First-principles data

When Sc2In3AlN6 (P3m1) (+2.4% biaxial strain in the (0001) plane) is calculated with DFT (r2SCAN), the volume is 12.0 Å³ per atom. When Ba2LaTaO6 (C2/m) (+1% uniaxial strain along [100]) is calculated with CHGNet 0.3.0 (machine-learned potential), the volume is 16.7 Å³ per atom. We ran rigid-ion Morse (force field) on LiNbO3-type ZnGeO3 (R3c) (at 3 GPa) and found that its volume is 9.3 Å³ per atom. We ran hybrid DFT (HSE06) on Ba2Cd4InSi3 (P-4m2) and found that its volume is 25.3 Å³ per atom. We ran PET-MAD-S 1.6 (machine-learned potential) on AuGaO2 (P63/mmc) and found that its volume is 12.0 Å³ per atom. We ran DFT (r2SCAN) on LaScCu2O4 (P-3m1) and found that its volume is 15.5 Å³ per atom. When TiMnIr (Imma) is calculated with DFT-PBEsol, the volume is 14.0 Å³ per atom. When Ag2AlInO4 (P2/m) is calculated with DFT-PBEsol, the volume is 12.7 Å³ per atom.